First-principles data

- Hg2ZnTe3 [Imm2], (010) surface, 13.8 Å film: PBEsol ionization potential 5.02 eV
- ordered GaP<sub>0.8</sub>As<sub>0.2</sub> [Cm], (010) facet, 7.8 Å film: PBE+D3 ionization potential 5.29 eV
- MoW<sub>2</sub>S<sub>6</sub>, Mo<sub>W</sub><sup>0</sup> (site 1 of 2) in a sheet, 27-atom cell: PBE ionization potential 5.68 eV
- zinc(II) selenide (ZnSe), (11-20) thin film, about 8 Å thick: r²SCAN+D4+SOC ionization potential 6.08 eV
- B<sub>2</sub>NP [R3m], (11-20) facet, 7.3 Å film: PBEsol ionization potential 5.07 eV
- InSb2Se4Br [C2/m], sheet, 1 layer: PBE+D3(BJ) ionization potential 5.59 eV
- M'-YTaO4 [P2/c], (010) surface, 10.8 Å film: HSE06@PBE ionization potential 8.83 eV
- CdI2-type tin(IV) selenide, free-standing 2D crystal, 1 layer: r²SCAN+rVV10 ionization potential 6.30 eV
- LiAsSe2 [Cc], (010) surface, 10.8 Å film: PW91 ionization potential 5.14 eV
- α-cristobalite-like carbon dioxide, (001) facet, 4.2 Å film: HSE06 ionization potential 10.63 eV
- Ga<sub>5</sub>AlSe<sub>3</sub>S<sub>3</sub>, Se<sub>Ga</sub><sup>0</sup> (next to 1 Al, 2 S and 1 Se) in a sheet, 36-atom cell: PBEsol (remark: doubtful) ionization potential 5.63 eV
- ordered W<sub>0.5</sub>Mo<sub>0.5</sub>S<sub>2</sub> [Pm], free-standing 2D crystal, 2 layers: LDA (remark: doubtful) ionization potential 5.58 eV
- ordered Hf<sub>0.75</sub>Ti<sub>0.25</sub>S<sub>2</sub> [P-3m1], free-standing 2D crystal, 1 layer: r²SCAN ionization potential 6.51 eV
- wurtzite CdS [P63mc], (10-10) surface, 14.3 Å film: PBE0@PBE ionization potential 6.96 eV [expt.: CdS (P63mc): ionisation energy = 7.21 eV]
- disodium telluride (Na<sub>2</sub>Te) [Pnma], (010) facet, 7.2 Å film: PBE0@PBE ionization potential 5.48 eV
- FeKCl<sub>3</sub> [Pnma], (001) facet, 7.1 Å film: PBEsol ionization potential 3.94 eV
- Al<sub>2</sub>InP<sub>2</sub>As [P3m1], (11-20) facet, 4.0 Å film: r²SCAN ionization potential 5.94 eV
- ZrHf<sub>2</sub>S<sub>4</sub>Se<sub>2</sub> [C2/m], free-standing 2D crystal, 1 layer: PBE+D3(BJ) ionization potential 5.91 eV
- Pb<sub>2</sub>K<sub>2</sub>Si<sub>2</sub>O<sub>7</sub> [P-3], (10-10) facet, 14.9 Å film: PBEsol ionization potential 4.72 eV
- ordered GeSe<sub>0.5</sub>Te<sub>0.5</sub> [P2<sub>1</sub>/m], free-standing 2D crystal, 1 layer: PBEsol ionization potential 4.48 eV
- HfSr<sub>2</sub>O<sub>4</sub> [Pbam], (010) facet, 10.3 Å film: PBE ionization potential 4.36 eV
- ordered Sn<sub>0.5</sub>Ge<sub>0.5</sub>O<sub>2</sub> [Pmn2<sub>1</sub>], (100) facet, 6.1 Å film: PBEsol ionization potential 7.63 eV
- H3OF [Pnma], sheet, 2 layers: HSE06@PBE ionization potential 10.67 eV
- CsCNO [Pnma], (001) facet, 11.2 Å film: PBEsol ionization potential 5.71 eV
- WSSe, V<sub>Se</sub><sup>0</sup> in a sheet, 36-atom cell: PBE (remark: doubtful) ionization potential 5.12 eV
- Ga<sub>3</sub>In<sub>3</sub>Se<sub>2</sub>Te<sub>4</sub> [Cm], free-standing 2D crystal, 1 layer: LDA (remark: doubtful) ionization potential 5.39 eV
- ordered K<sub>0.5</sub>Na<sub>0.5</sub>H [P4/mmm], (110) facet, 12.8 Å film: HSE06 ionization potential 4.34 eV
- magnesia (MgO), (001) facet, 4.2 Å film: HSE06 ionization potential 6.37 eV [expt.: MgO (Fm-3m): ionisation energy = 9.1 eV (UPS)]
- wurtzite magnesium telluride [P6<sub>3</sub>mc], (10-10) facet, 4.0 Å film: PBE+D3(BJ) ionization potential 5.63 eV
- wurtzite cuprous chloride [P6<sub>3</sub>mc], (11-20) facet, 5.7 Å film: PW91 ionization potential 5.56 eV
- TaNaN<sub>2</sub> [R-3m], (11-20) facet, 4.7 Å film: HSE06@PBE ionization potential 4.32 eV
- Cs2BrI [P4/mmm], (110) surface, 15.5 Å film: PBEsol ionization potential 5.13 eV